P2O5 [Fdd2]
functional: a fit to the RPA's screening (on r2SCAN's bands)
range-separation parameter: 1.41 Å⁻¹

trigonal Bi$_2$O$_3$ (bismuth(III) oxide) [P3$_1$21]
functional: a fit to the RPA's screening (on r2SCAN's bands)
range-separation parameter: 1.23 Å⁻¹